Computed values

## amorphous HfO<sub>2</sub> bearing 6.7 OH groups per square nanometer, N atom (bonded to 2 C and Hf; accepting an H bond from O) of intact adsorbed Hf(NMe2)4, at a coverage of 0.84/nm²
PBEsol ΔSCF on r²SCAN+rVV10 geometries results
remark: its lab check passed, but had no case like this; one small patch, and a learned potential made the glass; at best metastable, as a reacted form is lower; a bond of the surface opens
core-level N 1s binding energy (from the vacuum level of the adsorbate-free surface, calibrated to one measured line): 402.82 eV

## clean (-111) face of ZrO<sub>2</sub> in the monoclinic phase, N atom (in C6H18N3Zr; bonded to 2 C and Zr, and to Zr of the surface; N-C 1.46 to 1.47 Å, N-Zr 2.24 Å, N-surface Zr 2.32 Å) of reacted Zr(NMe2)4 (split into C6H18N3Zr (on O and Zr) and C2H6N (on Zr)), at a coverage of 0.75/nm²
HSE06 ΔSCF on r²SCAN+rVV10 geometries results
remark: its lab check passed, but had no case like this; other products may be lower
core-level N 1s binding energy (from the vacuum level of the adsorbate-free surface, calibrated to one measured line): 403.29 eV

## clean (0001) surface of ruthenium, N atom (in NH2; bonded to 2 H, and to 2 Ru of the surface; one of 2 alike) of the adsorbed product of the step N2H4 → NH2* + NH2* (N2H4 dissociates at its N-N bond), at a coverage of 0.99/nm²
RPBE ΔSCF on r²SCAN+rVV10 geometries results
remark: the product may have lower forms
core-level N 1s binding energy (from the Fermi level, calibrated to one measured line): 398.06 eV

## CH<sub>3</sub>-terminated amorphous SiO<sub>2</sub> (4.1 Si-CH<sub>3</sub> nm⁻²), N atom (in a molecule with no bond to the surface; bonded to 2 C) of intact adsorbed 1,2,4-triazole, at a coverage of 0.69/nm²
r²SCAN ΔSCF on r²SCAN+rVV10 geometries results
remark: its lab check passed, but had no case like this; one small patch, and a learned potential made the glass
core-level N 1s binding energy (from the vacuum level of the adsorbate-free surface, calibrated to one measured line): 403.42 eV

## clean (111) surface of rhodium, N atom (in C4H12N2Si; bonded to 2 C and Si) of reacted SiH2(NMe2)2 (split into C4H12N2Si (on Rh) and 2 × H (on Rh)), at a coverage of 1.01/nm²
PBEsol ΔSCF on r²SCAN+rVV10 geometries results
remark: its lab check passed, but had no case like this; other products may be lower
core-level N 1s binding energy (from the Fermi level, calibrated to one measured line): 398.47 eV

## β-Si3N4(0001) with 6.0 NH2 and 6.0 NH per nm², N atom (in AlCl2H5HfN3; bonded to 2 H and Hf) of the adsorbed product of the step Hf-N-H* + AlCl3 → Hf-N-AlCl2* + HCl (earlier: HfCl4 binds at N-H and loses Cl as HCl, then NH3 replaces the grafted group's Cl with NH2, releasing HCl (three times)), coverage 0.67 per nm²
PBEsol ΔSCF on r²SCAN+rVV10 geometries results
remark: its lab check passed, but had no case like this; the product may have lower forms
core-level N 1s binding energy (from the vacuum level of the adsorbate-free surface, calibrated to one measured line): 400.85 eV
core-level N 1s binding-energy shift (relative to the substrate's own line): 0.30 eV

## bare CoSi2(111), ending in a Si-Co-Si trilayer, N atom (bonded to 3 H, and to Si of the surface) of intact adsorbed NH3, coverage 0.91 per nm²
PBEsol ΔSCF on r²SCAN+rVV10 geometries results
remark: its lab check passed, but had no case like this
core-level N 1s binding energy (from the Fermi level, calibrated to one measured line): 401.17 eV

## (10-10) surface of AlN with one NH<sub>2</sub> group bound to each outermost aluminum atom and one hydrogen atom to each outermost nitrogen atom, surface N atom (bonded to 3 Al, and to Al of the adsorbate; 1.7 Å below the adsorbate-free surface's top heavy atom) beside the adsorbed product of the step N-AlMeCl* + NH3 → N-AlCl(NH2)* + CH4 (earlier: AlMe2Cl monomer binds at N-H and loses Me as CH4), at a coverage of 1.08/nm²
HSE06 ΔSCF on r²SCAN+rVV10 geometries results
remark: its lab check passed, but had no case like this; the product may have lower forms
core-level N 1s binding energy (from the vacuum level of the adsorbate-free surface, calibrated to one measured line): 401.17 eV
core-level N 1s binding-energy shift (relative to the substrate's own line): 0.23 eV

## bare GaN(10-10) surface, surface N atom (bonded to H and 3 Ga; level with the adsorbate-free surface's top heavy atom) beside reacted EtSH (split into C2H5S (on Ga) and H (on N)), at a coverage of 1.01/nm²
PBEsol ΔSCF on r²SCAN+rVV10 geometries results
remark: its lab check passed, but had no case like this; other products may be lower
core-level N 1s binding energy (from the vacuum level of the adsorbate-free surface, calibrated to one measured line): 402.72 eV
core-level N 1s binding-energy shift (relative to the substrate's own line): 0.64 eV

## bare InP(110), N atom (in C6H18HfN3; bonded to 2 C and Hf; one of 2 alike) of the adsorbed product of the step Hf(NMe2)4 → Hf(NMe2)3* + NMe2*, coverage 0.68 per nm²
PBEsol ΔSCF on r²SCAN+rVV10 geometries results
remark: its lab check passed, but had no case like this; the product may have lower forms
core-level N 1s binding energy (from the vacuum level of the adsorbate-free surface, calibrated to one measured line): 403.38 eV

## Ir(111)-(2×2)-O (θ = 1/4, fcc sites), N atom (bonded to 2 C, and to Ir of the surface) of intact adsorbed pyridine, at a coverage of 0.98/nm²
RPBE ΔSCF on r²SCAN+rVV10 geometries results
remark: its lab check passed, but had no case like this; at best metastable, as a reacted form is lower
core-level N 1s binding energy (from the Fermi level, calibrated to one measured line): 399.36 eV

## bare NiAl(110) surface, N atom (bonded to H and 2 C, and to Al of the surface) of intact adsorbed HNEtMe, at a coverage of 1.08/nm²
r²SCAN ΔSCF on r²SCAN+rVV10 geometries results
remark: its lab check passed, but had no case like this
core-level N 1s binding energy (from the Fermi level, calibrated to one measured line): 400.18 eV

## bare Cu(111), N atom (bonded to C) of intact adsorbed CN, coverage 1.14 per nm²
r²SCAN ΔSCF on r²SCAN+rVV10 geometries results
remark: its lab check passed, but had no case like this
core-level N 1s binding energy (from the Fermi level, calibrated to one measured line): 396.46 eV

## hydroxylated anatase TiO2(001), with 4.7 terminal OH per nm², N atom (in C6H19N2Si, which has no bond to the surface; bonded to 2 C and Si) of reacted SiMe2(NMe2)2 (turned into C6H19N2Si (with H from the slab, with no bond to the surface)), coverage 0.78 per nm²
r²SCAN ΔSCF on r²SCAN+rVV10 geometries results
remark: its lab check passed, but had no case like this; the real surface's full reconstruction is left out; other products may be lower
core-level N 1s binding energy (from the vacuum level of the adsorbate-free surface, calibrated to one measured line): 404.65 eV

## H-terminated Si<sub>0.5</sub>Ge<sub>0.5</sub>(100)-(2×1) (one H per dimer atom), N atom (in N2, which has no bond to the surface; bonded to N; one of 2 alike) of reacted N2O (split into N2 (with no bond to the surface) and O (on Si)), at a coverage of 0.82/nm²
r²SCAN ΔSCF on r²SCAN+rVV10 geometries results
remark: one random arrangement of the alloy; other products may be lower; less sure, as electrons probably drifted into a level that the hole pulls down; a charge-transfer final state, so the main line may lie higher
core-level N 1s binding energy (from the vacuum level of the adsorbate-free surface, calibrated to one measured line): 405.79 eV

## θ-TaN(0001), with a full layer of NH in the places of the next N
PBEsol ΔSCF on r²SCAN+rVV10 geometries results
remark: its lab check passed, but had no case like this; an idealized termination
core-level N 1s binding energy (interior line, in the bulk, from the Fermi level, calibrated to one measured line): 398.23 eV

## amorphous InGaZnO4 with 6.9 OH per nm², N atom (bonded to 2 C and Ta, and to Ga of the surface) of intact adsorbed Ta(NMe2)5, coverage 0.86 per nm²
r²SCAN ΔSCF on r²SCAN+rVV10 geometries results
remark: its lab check passed, but had no case like this; one small patch, and a learned potential made the glass; the surface is metastable, as it has a lower form; at best metastable, as a reacted form is lower
core-level N 1s binding energy (from the vacuum level of the adsorbate-free surface, calibrated to one measured line): 402.97 eV

## TiN(111), with a full layer of O in the places of the next N, and H on one O in three, N atom (bonded to 2 H and 2 C) of intact adsorbed HNMe2, coverage 1.08 per nm²
PBEsol ΔSCF on r²SCAN+rVV10 geometries results
remark: its lab check passed, but had no case like this; an idealized termination; at best metastable, as a reacted form is lower; the hole is probably overscreened in this small cell
core-level N 1s binding energy (from the Fermi level, calibrated to one measured line): 401.70 eV
core-level N 1s binding-energy shift (relative to the substrate's own line): 4.26 eV

## clean (110) surface of tungsten, N atom (in C5H15N2Si; bonded to 2 C and Si) of reacted SiMe2(NMe2)2 (split into C5H15N2Si (on W) and CH3 (on W)), at a coverage of 0.88/nm²
RPBE ΔSCF on r²SCAN+rVV10 geometries results
remark: its lab check passed, but had no case like this; other products may be lower
core-level N 1s binding energy (from the Fermi level, calibrated to one measured line): 398.31 eV

## amorphous ZrO2 between TiN(001) electrodes, N atom (bonded to 5 Ti at 2.06 to 2.14 Å; in the electrode's outer plane) in a stack
LAK ΔSCF on r²SCAN geometries results
remark: atoms' shifts narrowly missed their lab check; one small model of the interface; the stack has a lower, rebuilt form
core-level N 1s binding energy (from the Fermi level, calibrated to one measured line): 396.56 eV
core-level N 1s binding-energy shift (relative to the mean line inside the electrode): -0.52 eV

## gaseous 1,3-diisopropyltriazene (Htriaz), N atom (bonded to H, N and C), isolated molecule
r²SCAN ΔSCF on r²SCAN+rVV10 geometries results
core-level N 1s binding energy (from the vacuum level, calibrated to one measured line): 405.40 eV
core-level N 1s binding-energy shift (relative to N bonded to 3 H in gaseous NH3): -0.12 eV
initial-state part of the N 1s shift (relative to N bonded to 3 H in gaseous NH3): 1.58 eV
final-state (screening) part of the N 1s shift (relative to N bonded to 3 H in gaseous NH3): -1.70 eV